Relaxed structures from a DFT study of N on O's site next to Sc on Zr's site in ZrO2 (P21/c); on the O site with 3 Zr at a mean 2.09 Å

They can include metastable forms, forms that only their symmetry keeps from distorting, and reference structures, such as a clean host or a free molecule. Many lattices were held, and may come from another functional. Learned potentials proposed many of the starting structures, and made any amorphous part.

A supercell with the defect (1 N, 95 O, 1 Sc and 47 Zr atoms, charge +1, net moment 1 μB), relaxed in HSE06:
144
Lattice="-4.2917 -10.4497 -5.2508 4.2917 -10.4497 5.2508 -11.1685 5.2249 5.2802" pbc="T T T"
Zr -3.411 -10.255 -3.738
O -4.98 -9.125 -2.745
O -4.604 -11.787 -2.494
O -4.496 -6.571 -2.492
O -7.729 -9.648 -1.954
O -2.565 -4.2 -1.851
O -2.574 -14.765 -1.836
O -2.642 -9.556 -1.84
Zr -6.086 -5.465 -1.524
Zr -5.987 -10.612 -1.431
Zr -3.814 -13.298 -1.099
Zr -8.954 -8.094 -1.111
Zr -3.79 -8.039 -1.095
O -7.219 -12.155 -0.868
O -2.101 -17.372 -0.776
O -2.124 -12.154 -0.778
O -7.257 -6.976 -0.797
O -12.406 -6.933 -0.767
O -2.115 -6.907 -0.772
O -0.224 -19.606 -0.11
O -5.381 -14.393 -0.11
O -0.218 -14.393 -0.118
O -10.522 -9.189 -0.109
O -5.362 -9.178 -0.101
O -0.23 -9.184 -0.118
O -10.555 -3.965 -0.098
O -5.402 -3.954 -0.128
O -0.195 -3.98 -0.137
O -10.064 -6.519 0.137
O -4.943 -6.494 0.14
O -4.919 -11.705 0.156
O -8.162 -8.796 0.734
O -3.047 -13.969 0.788
O -3.039 -8.737 0.793
O -13.36 -3.523 0.825
O -8.216 -3.537 0.795
O -3.044 -3.54 0.764
N -2.544 -0.946 0.97
Zr -1.347 -18.056 1.105
Zr -6.487 -12.841 1.106
Zr -1.342 -12.847 1.105
Zr -11.645 -7.62 1.125
Zr -6.5 -7.607 1.124
Zr -1.327 -7.625 1.113
Sc -1.191 -2.58 1.124
Zr -11.655 -2.389 1.141
Zr -6.538 -2.401 1.124
Zr -4.369 0.272 1.446
Zr -4.254 -15.451 1.535
Zr 0.915 -15.437 1.529
Zr -9.393 -10.234 1.535
Zr -9.415 -5.014 1.545
Zr -4.22 -4.999 1.539
Zr 0.942 -5.031 1.53
Zr -4.235 -10.22 1.556
Zr 0.909 -10.249 1.556
O -2.542 -16.573 1.844
O -7.689 -11.358 1.844
O -2.544 -11.358 1.851
O -7.72 -6.164 1.87
O -12.877 -6.146 1.869
O -2.532 -6.141 1.859
O -7.703 -0.907 1.865
O -5.82 -14.324 2.512
O -0.663 -14.35 2.522
O -10.953 -9.115 2.522
O -5.811 -9.099 2.514
O -0.643 -9.136 2.508
O -10.975 -3.887 2.533
O -5.807 -3.876 2.512
O -0.597 -3.948 2.546
O -5.842 1.369 2.525
O -5.346 -1.324 2.739
O -5.357 -17.015 2.762
O -10.496 -11.808 2.768
O -5.366 -11.786 2.77
O -0.22 -11.817 2.78
O -10.532 -6.565 2.776
O -5.374 -6.562 2.773
O -0.195 -6.592 2.751
O -10.521 -1.344 2.781
O -8.63 -14.76 3.427
O -3.492 -14.785 3.426
O -8.605 -9.508 3.397
O -3.483 -9.541 3.43
O 1.724 -9.497 3.392
O -8.621 -4.306 3.405
O -3.469 -4.323 3.42
O -8.631 0.893 3.437
Zr -6.921 -10.662 3.741
Zr -1.801 -10.689 3.728
Zr -6.925 -5.437 3.748
Zr -1.76 -5.448 3.733
Zr -6.918 -15.897 3.752
Zr -12.057 -10.672 3.76
Zr -12.094 -5.45 3.76
Zr -12.065 -0.217 3.76
Zr -6.935 -0.228 3.751
Zr 0.495 -8.05 4.145
Zr -4.661 -2.819 4.143
Zr -9.806 -13.268 4.192
Zr -4.699 -13.288 4.163
Zr 0.398 -13.326 4.192
Zr -9.827 -8.056 4.178
Zr -4.686 -8.046 4.17
Zr -9.836 -2.854 4.178
Zr -9.818 2.399 4.171
O -3.012 -12.168 4.472
O -8.131 -12.136 4.505
O -2.984 -6.924 4.482
O -8.133 -1.715 4.501
O -8.164 -6.867 4.554
O 1.909 -11.779 4.903
O -6.246 -9.174 5.145
O -1.118 -9.167 5.125
O -6.229 -3.954 5.145
O -10.956 3.949 5.338
O -10.939 -11.705 5.412
O -5.8 -11.723 5.403
O -0.732 -11.719 5.374
O -10.952 -6.499 5.419
O -5.799 -6.493 5.397
O -0.643 -6.484 5.377
O -10.934 -1.29 5.41
O -5.787 -1.279 5.381
O -9.034 -8.778 6.026
O 1.21 -8.707 6.04
O -9.025 -3.595 6.043
O -3.901 -3.49 6.034
O -3.916 -8.731 6.062
O -9.053 1.705 6.062
Zr -7.357 -7.619 6.388
Zr -2.221 -7.586 6.361
Zr -7.349 -2.403 6.363
Zr -5.111 -10.224 6.795
Zr -5.089 -4.995 6.781
O -8.572 -11.355 7.147
O -3.397 -6.104 7.102
O -8.543 -0.934 7.127
O -8.638 -6.283 7.326
O -6.664 -9.1 7.776
O -6.686 -3.909 7.79
O -6.204 -6.549 8.002
Zr -7.707 -5.374 8.993
